Simulation summary

gaseous Ni(OH)⁻, triplet, anion of: hydroxonickel by PBE0-D3(BJ)//ωB97X-D3(BJ) (remark: the singlet is spin-contaminated, so the true gap is probably about twice this; a ground state's spin is unsure) => Eel(S = 0) − Eel(S = 1) 0.27 eV